Computed values

1. anatase-type TiO₂ with Zr occupying 1 of the Ti sites in 16 formula units, stress-free, space group P-4m2, the ideal anatase cell's axes a ≤ b, single domain at 0 K and fixed strain: r²SCAN+rVV10 with PBEsol's Born charges and ε∞ (remark: this method missed its lab check) mean static permittivity 51.3, static permittivity along a 63.7, static permittivity along b 63.7, static permittivity along c 26.7